SrZrV2O8 [P-3m1] was studied in HSE, where its mean atomic volume equals 15.7 Å³ per atom.